Formula  Space group  experiment  Method  Remark  Result
GaSi<sub>2</sub>P  Pmm2, no. 25  -  DFT-r2SCAN  -  hole mass in the heaviest direction 0.54 mₑ; holes' distance to the next band at their edge 0.02 eV; electrons' least distance to the next band, among the states near their edge 0.15 eV; holes' least distance to the next band, among the states near their edge 0.00 eV; distance from the electrons' edge to the other spin's 0.00 eV; distance from the holes' edge to the other spin's 0.00 eV
aluminum sulfide Al<sub>2</sub>S<sub>3</sub>  R-3c, no. 167  -  r2SCAN+rVV10  -  hole mass in the heaviest direction 1.15 mₑ; holes' distance to the next band at their edge 0.24 eV; electrons' least distance to the next band, among the states near their edge 0.52 eV; holes' least distance to the next band, among the states near their edge 0.00 eV
Lu<sub>2</sub>CBr<sub>2</sub>  R-3m, no. 166  -  r2SCAN+rVV10  -  hole mass in the heaviest direction 16.9 mₑ; holes' distance to the next band at their edge 0.00 eV; electrons' least distance to the next band, among the states near their edge 3.39 eV; holes' least distance to the next band, among the states near their edge 0.00 eV; distance from the electrons' edge to the other spin's 0.00 eV; distance from the holes' edge to the other spin's 0.00 eV
copper iodide CuI  P6<sub>3</sub>/mmc, no. 194  CuI (γ, F-43m): hole mass 1.4 m_e  DFT-r2SCAN  -  hole mass in the heaviest direction 3.50 mₑ; holes' distance to the next band at their edge 0.00 eV; electrons' least distance to the next band, among the states near their edge 1.03 eV; holes' least distance to the next band, among the states near their edge 0.00 eV; mean electron mass within the layers in r2SCAN 0.40 mₑ
AgYS2  Fd-3m  -  DFT-r2SCAN  -  hole mass in the heaviest direction 0.68 mₑ; holes' distance to the next band at their edge 0.00 eV; complexity factor of the holes 12.5
wolframite-type ScTaO4  P2/c  -  DFT-r2SCAN  -  hole mass in the heaviest direction 7.00 mₑ; holes' distance to the next band at their edge 0.07 eV; electrons' least distance to the next band, among the states near their edge 0.00 eV; holes' least distance to the next band, among the states near their edge 0.01 eV; distance from the electrons' edge to the other spin's 0.00 eV; distance from the holes' edge to the other spin's 0.00 eV
intermetallic TiIrBi  F-43m, no. 216  -  r2SCAN+rVV10  -  hole mass in the heaviest direction 0.88 mₑ; holes' distance to the next band at their edge 0.00 eV; electrons' least distance to the next band, among the states near their edge 0.38 eV; holes' least distance to the next band, among the states near their edge 0.00 eV; mean mass of the heavier carrier 0.88 mₑ
Tl2HfBr6  Fm-3m  -  r2SCAN+rVV10  -  hole mass in the heaviest direction 1.29 mₑ; holes' distance to the next band at their edge 0.49 eV; electrons' least distance to the next band, among the states near their edge 0.00 eV; holes' least distance to the next band, among the states near their edge 0.00 eV; mean mass of the heavier carrier 1.61 mₑ; ratio of the heavier carrier's mean mass to the lighter one's 1.25
zinc tantalum nitride Zn<sub>2</sub>TaN<sub>3</sub>  Cmc2<sub>1</sub>, no. 36  -  DFT-r2SCAN  -  hole mass in the heaviest direction 3.78 mₑ; holes' distance to the next band at their edge 0.63 eV; electrons' least distance to the next band, among the states near their edge 0.84 eV; holes' least distance to the next band, among the states near their edge 0.17 eV
ScAl3C3  P63/mmc  -  r2SCAN+rVV10  -  hole mass in the heaviest direction 1.11 mₑ; holes' distance to the next band at their edge 0.38 eV; electrons' least distance to the next band, among the states near their edge 0.10 eV; holes' least distance to the next band, among the states near their edge 0.29 eV; mean mass of the heavier carrier 0.39 mₑ; contrast between the electrons' and the holes' directions 18.2
enargite-type Cu<sub>3</sub>PSe<sub>4</sub>  -  -  DFT-r2SCAN  -  hole mass in the heaviest direction 1.40 mₑ; holes' distance to the next band at their edge 0.09 eV; electrons' least distance to the next band, among the states near their edge 0.32 eV; holes' least distance to the next band, among the states near their edge 0.01 eV; mean mass of the heavier carrier 0.68 mₑ
Sr<sub>2</sub>CdSi<sub>2</sub>O<sub>7</sub>  P-42<sub>1</sub>m, no. 113  -  DFT-r2SCAN  -  hole mass in the heaviest direction 8.12 mₑ; holes' distance to the next band at their edge 0.11 eV; electrons' least distance to the next band, among the states near their edge 1.94 eV; holes' least distance to the next band, among the states near their edge 0.00 eV; distance from the electrons' edge to the other spin's 0.00 eV; distance from the holes' edge to the other spin's 0.00 eV
lithium barium copper arsenide Li<sub>2</sub>Ba<sub>3</sub>CuAs<sub>3</sub>  P3m1, no. 156  -  DFT-r2SCAN  -  hole mass in the heaviest direction 2.61 mₑ; density-of-states mass of the holes 0.80 mₑ; holes' distance to the next band at their edge 0.00 eV; holes' least distance to the next band, among the states near their edge 0.00 eV; contrast between the electrons' and the holes' directions 6.2; mean mass of the heavier carrier 0.41 mₑ
In<sub>2</sub>TeSe<sub>2</sub>  P3m1, no. 156  -  DFT-r2SCAN  -  hole mass in the heaviest direction 1.29 mₑ; density-of-states mass of the holes 6.71 mₑ; holes' distance to the next band at their edge 0.47 eV; holes' least distance to the next band, among the states near their edge 0.00 eV; mean hole mass within the layers 1.29 mₑ
BiCdO<sub>2</sub>Br  Cmcm, no. 63  -  r2SCAN+D4  or more  hole mass in the heaviest direction 50 mₑ
pseudowollastonite-type BaGeO<sub>3</sub>  -  -  DFT-r2SCAN  -  hole mass in the heaviest direction 15.82 mₑ; holes' distance to the next band at their edge 0.09 eV; electrons' least distance to the next band, among the states near their edge 1.12 eV; holes' least distance to the next band, among the states near their edge 0.00 eV; distance from the electrons' edge to the other spin's 0.00 eV; distance from the holes' edge to the other spin's 0.00 eV